Computed values

[HSE] monoclinic Na2In2IrO6 (C2/m, #12): calculated smallest direct gap = 1.50 eV
[HSE] monoclinic C4H14Cl2N2 (P2_1/c, #14): calculated smallest direct gap = 7.03 eV, calculated E_gap with SO coupling = 6.81 eV
[r2SCAN+rVV10] rhombohedral SrCaAg2Cl6 (R3, #146): calculated smallest direct gap = 3.06 eV
[HSE] monoclinic Cs3(HSeO4)(SeO4) (P2_1/m, #11): calculated smallest direct gap = 5.85 eV, calculated E_gap with SO coupling = 5.82 eV
[HSE] RaRuCl6 (C2/c): calculated smallest direct gap = 1.95 eV
[HSE] tetragonal Cs2MgBr4 (I4/mmm, #139): calculated smallest direct gap = 5.23 eV, calculated E_gap with SO coupling = 4.93 eV
[HSE] trigonal NaLaCdBr6 (P-31c, #163): calculated smallest direct gap = 4.59 eV, calculated E_gap with SO coupling = 4.50 eV
[HSE] monoclinic Cs4PuF7 (C2/m, #12): calculated smallest direct gap = 3.27 eV